DFT results

* Al2C in P-3m1: r2SCAN+rVV10 E_form 0.24 eV atom⁻¹